First-principles data

Task: estimate the PBEsol result for Ge5 Si6 Sn1 (P3m1) (+1% axial strain in the [0001] direction).
Answer: V/N 22.4 Å³ per atom